With DFT-r2SCAN, we obtain for the (10-10) surface of InZr4N3 in P63/mmc (ending in In (out of InZr2N2) over 2 Zr (out of Zr4N2), 2 N (out of InZr2N2), InZr2 (out of InZr2N2), Zr2N2 (out of Zr4N2), Zr2N2 (out of InZr2N2) and InZr2N2) a γ$_{surf}$ of 1.81 J/m².

Calculations on an YAuAl(0 0 1) slab in Pnma (Y termination above Au) with DFT-r2SCAN yield a γ$_{surf}$ of 1.54 J/m².

Calculations on a TaW(1 0 0) slab in C2/m (TaW termination above TaW) with DFT-r2SCAN yield a γ$_{surf}$ of 3.65 J/m².

With DFT-r2SCAN, we obtain for a URhIn(10$\bar{1}$0) slab in P$\bar{6}$2m (U termination above Rh) a γ$_{surf}$ of 1.24 J/m².

Calculations on the (010) surface of Ba3Pd2Sb4 in C2/m (ending in Ba3Pd2Sb4 over Ba3Pd2Sb4) with r2SCAN+rVV10 yield a γ$_{surf}$ of 0.79 J/m².

With DFT-r2SCAN, we obtain for a BaPd$_2$Si$_2$(1 1 0) slab in Cmcm (2 Si termination above BaPd$_2$) a γ$_{surf}$ of 1.10 J/m².

Calculations on the (101) surface of Sr3InP3 in Pnma (ending in Sr (out of SrP) over P (out of SrP) and Sr) with r2SCAN+rVV10 yield a γ$_{surf}$ of 0.78 J/m².

With DFT-r2SCAN, we obtain for a NdZnSn(10$\bar{1}$0) slab in P6$_3$/mmc (a half layer of Nd termination above ZnSn) a γ$_{surf}$ of 1.37 J/m².